First-principles data

Compound & Symmetry & System & Functional & Remark & Result \\
\hline
GaN(0001̄) with co-adsorbed H on surrounding sites & - & reaction CH3* + H* → CH4(g) (recombinative desorption) at two neighbouring top atoms (N-CH3 and N-H), three out of four top-layer atoms carry H, 1.05 nm² simulation cell & rev-vdW-DF2//r2SCAN+rVV10 & not checked against measurements & ΔE_rxn (separated products) 3.81 eV \\
wurtzite Al₀.₆₇Sc₀.₃₃N doped with Zn on 6.25% of cation sites and charge-compensated by vacancies on 2.08% of the N sites & - & fully relaxed Al₂₉Sc₁₆Zn₃N₄₇ supercell, one special quasi-random structure & r2SCAN+rVV10 & - & volume per cation 23.26 Å^3; c/a axial ratio 1.528; average internal structural parameter u 0.3970 \\
Ge substituting for one Si atom in the outermost atomic layer of Si-terminated TaSi₂(101̄2) & - & - & rev-vdW-DF2 & - & height h of Ge above the top atoms of the bare surface 0.14 Å; Ge displacement from the ideal lattice site 0.14 Å; shortest Ge–Si distance 2.59 Å; shortest Ge–Ta distance 2.71 Å; Bader charge on Ge -0.38 e; maximum host-atom displacement Δr_max 0.01 Å \\
ordered Hf₀.₅Zr₀.₅O₂ & Pc, No. 7 & substitutional W impurity at the Hf site (WHf), M_tot = 3 μ_B at q = -1, M_tot = 2 μ_B at q = -2 & r2SCAN & one charge is never the lowest (negative U) & configuration-coordinate difference ΔQ between the q = -1 and q = -2 equilibrium geometries 4.07 amu^½ Å; largest atom displacement on changing charge state, -1/-2 0.30 Å \\